Computed values

compound	space group	system	functional	remark	core-level Al 2p binding-energy shift (relative to the perfect crystal) [eV]
alpha-Al2O3	R-3c	Mo on Al's site, charge +3, atom: Al with 6 O at 1.79 to 2.10 Å, 2.8 Å from the defect	HSE06 ΔSCF on r2SCAN geometries	such values missed their lab check, which had only other elements	1.52
AlN	-	oxygen atom occupying a nitrogen lattice site (O_N), charge -1, atom: Al with 1 O at 1.74 Å and 3 N at 1.87 to 1.89 Å, 1.7 Å from the defect	PBEsol ΔSCF on r2SCAN geometries	such values missed their lab check, which had only other elements	-0.39